Computed values

* Ta3Mo(100) (P4/nmm), 9.7 Å film: EAM (force field) surface energy 2.42 J/m^2
* Nb2Mn3Al (P63/mmc): PBEsol+DMFT largest screened d-shell local moment in the paramagnetic phase 0.894 μB, instantaneous d-shell moment (maximum over sites) 2.172 μB, quasiparticle mass enhancement 1.876
* HfAgZn, film, in (100) orientation,, about 8 Å thick (on the ordered crystal's own axes), with Au for the outermost Ag: r2SCAN density of states within about 0.2 eV of the Fermi energy 0.793 states/eV per atom
* AgAlS2 (P3m1), chromium at the silver position (Cr_Ag), 1 in 9: PBEsol+DMFT largest screened d-shell local moment in the paramagnetic phase 4.724 μB, instantaneous d-shell moment (maximum over sites) 4.755 μB
* TaFePt14 (P4/mmm), neutral carbon interstitial defect (C_i), 32-atom cell, from the pure elements: PBEsol (remark: doubtful) energy of formation 1.70 eV
* NbPd14Au (P4/mmm), neutral niobium on the palladium site (Nb_Pd) (site 2 of 5), 32-atom cell: r2SCAN+SOC density of states within about 0.4 eV of the Fermi energy 0.865 states/eV per atom
* Ga2SiTe (I-42d): r2SCAN formation enthalpy -0.20 eV per atom
* Hg3CdSeSTe2 (Pm): PBEsol formation enthalpy -0.21 eV per atom
* VCo5(010) (Cmmm), 10.5 Å film: PBEsol+DMFT largest screened d-shell local moment in the paramagnetic phase 0.729 μB, instantaneous d-shell moment (maximum over sites) 1.852 μB, quasiparticle mass enhancement 2.013
* Pd6TeS5 (R32): PET-OMAD-S (machine-learned potential) average volume per atom 16.7 Å3/atom
* Zn3CdO8 (R-3): PBEsol bulk modulus B 148 GPa
* NaMg2AlS4 (I-42m): r2SCAN me* 0.29 m_e
* AgIn3As2Te2 (P-4m2), thallium at the indium position (Tl_In) (next to 2 As and 2 Te), 1 in 12: LAK (remark: doubtful: it includes the strain energy of another functional's geometry) energy of substitution 1.17 eV
* TaSn2Se6 (C2/m), ultrathin sheet, 1 layer: rVV10 density of states within about 0.2 eV of the Fermi energy 0.245 states/eV per atom
* hexagonal Pu2O3(0001), 11.7 Å film: LDA+U (remark: doubtful) vacuum work function 4.37 eV
* TaVMnOs (I4/mmm): RPA@r2SCAN formation enthalpy -0.27 eV per atom
* HfPtPd2 (I4/mmm): PBEsol density of states within about 0.2 eV of the Fermi energy 0.406 states/eV per atom, ⟨vF⟩ 4.405 10⁵ m/s, Hill shear modulus 89.85 GPa, aggregate Young's modulus Y (VRH) 236.6 GPa, elastic tensor component C11 292.8 GPa, elastic tensor component C12 182.6 GPa
* Zr3TaTe8 (R-3m), neutral missing zirconium atom (V_Zr), 24-atom cell: HSE06+D3(BJ) density of states within about 0.4 eV of the Fermi energy 0.357 states/eV per atom
* Ta2PtPd4(001) (C2/m), 12.6 Å film: PBEsol+SOC calculated band gap 0.00 eV
* Ca4Sn3GeN8 (R-3m), neutral missing calcium atom (V_Ca) (site 1 of 2), 32-atom cell, from the pure elements: MS-B86bl (remark: doubtful: it includes the strain energy of another functional's geometry) energy of formation 4.83 eV
* Ta2Nb2MoSe10 (R3m), neutral Se vacancy (site 2 of 10), 45-atom cell: HSE06+D3(BJ) density of states within about 0.4 eV of the Fermi energy 0.428 states/eV per atom
* rosiaite-type MnSb2O6, bismuth at the antimony position (Bi_Sb), 25% Bi: r2SCAN+rVV10 net spin magnetic moment per cell 10 μB, highest spin magnetic moment among all atomic sites 4.414 μB
* Sb2SeTe2, neutral tellurium on the antimony site (Te_Sb) (next to 2 Se and 4 Te) in a sheet, 20-atom cell: r2SCAN (remark: doubtful) net spin magnetic moment per cell 0.333 μB, highest spin magnetic moment among all atomic sites 0.097 μB
* CuAu-ordered CuAlS2, tellurium at the sulfur position (Te_S), 1 in 32: r2SCAN energy of substitution 1.64 eV